Simulation summary

Formula & Space group & Case & Functional & Remark & Mean electron effective mass [electron masses] \\
\hline
GeSb2Se2Te2 & R3m, No. 160 & isolated sheet, layer number N = 1 & r²SCAN+rVV10 & - & 0.12 \\
AlN4ScY2 & P2/m, No. 10 & - & DFT-PBE & doubtful & 0.21 \\
HfO8SiTiZr & Pmm2, No. 25 & - & DFT-PBE & doubtful & 3.40 \\
NbO7Y3 & Cmcm, No. 63 & - & DFT-PBEsol & doubtful & 1.98 \\
MnP2SSe5Sn & - & isolated sheet & DFT (LDA) & doubtful & 1.18 \\
Na2NbO6Ta & R3, No. 146 & - & DFT-PBEsol & - & 0.61 \\
Cl3RbSr & Cmcm, No. 63 & - & PBE+D3(BJ) & - & 0.42 \\
Cl5Cs4GeI7Sn & P1, No. 1 & - & DFT (r2SCAN) & - & 0.48 \\